crystal & case & method & remark & ETS relative to the gas-phase reactant [eV] \\
\hline
loss of one H atom from adsorbed BH₃ to the Ru(0001) surface, leaving BH₂* and H*, at a chlorine precoverage of 6.9 atoms per nm² & supercell area of 1.02 nm² & rev-vdW-DF2 & this method missed its lab check on clean surfaces' barriers; the saddle has no imaginary mode on a rigid slab; any barrier to entering the layer is left out; the saddle is mainly another motion than the bond's breaking & -1.44 \\
H₂O₂(ad) → 2 OH(ad) on Ir(111) (CH₂CHCH₂ precoverage: 2.9 nm⁻²) & supercell area of 1.03 nm² & rev-vdW-DF2 & this method missed its lab check on clean surfaces' barriers; any barrier to entering the layer is left out & -0.53 \\
loss of one H atom from adsorbed CH₃CH₂I to the Mo(110) surface, leaving CH₃CHI* and H*, at an oxygen precoverage of 10.7 atoms per nm² & supercell area of 1.12 nm² & RPBE//rev-vdW-DF2 & the layer has a lower arrangement that the search missed; the layer rearranges into a higher form than its reference, and a lower one may exist; any barrier to entering the layer is left out; further bonds break past the saddle & 1.31 \\
reaction Rh(EtCp)(chd)* → Rh(cyclo[C(CHCH3)CHCHCHCH])(chd)* + H* on Rh(211) precovered with 7.9 O per nm² & 1.78 nm² cell, chd: 1,3-cyclohexadiene & optB88-vdW//rev-vdW-DF2 & the same calculation in rev-vdW-DF2 missed its lab check on clean surfaces' barriers; the layer rearranges into a higher form than its reference, and a lower one may exist & -0.61 \\
reaction Ti(N(CH3)2)3(Cp)* → Ti(cyclo[CCHCHCHCH])(N(CH3)2)3* + H* on Si-terminated C54-TiSi2(111) precovered with 7.7 CH3 per nm² & supercell area of 1.82 nm² & optB88-vdW//rev-vdW-DF2 & the same calculation in rev-vdW-DF2 missed its lab check on clean surfaces' barriers; the barrier may be too high, as the path starts above the reactants' lowest state; the surface itself rearranges; the layer rearranges into a higher form than its reference, and a lower one may exist & 2.17 \\